Within DFT-LDA, monoclinic ordered In0.75Ga0.25N in #6 (remark: doubtful: the gap is so narrow that the bands may be crossed or inverted) is found to have a calculated band gap of 0.13 eV.
monoclinic ordered GaSe0.75S0.25 in #8 was studied in r2SCAN+D3(BJ), where its unit-cell parameter a equals 16.06 Å, its length of lattice vector b equals 3.711 Å, its c-axis length equals 6.423 Å, its density equals 4.796 g/cm3, its mean nearest-neighbour (NN) spacing equals 2.405 Å and its cell angle beta (conventional cell) equals 97.56 °.
rhombohedral ordered Sn0.125Si0.875C in #160 was studied in GFN1-xTB (tight binding), where its me* equals 0.72 mₑ.
monoclinic ordered Al2Se1.5Te1.5 in #10 (biaxially strained by +1% in the (001) plane, cell otherwise fixed) was studied in PBE+D3(BJ), where its mean nearest-neighbour (NN) spacing equals 2.584 Å, its d_min(Se–first shell) equals 2.457 Å and its longest Se–neighbour distance in the first coordination sphere equals 2.853 Å.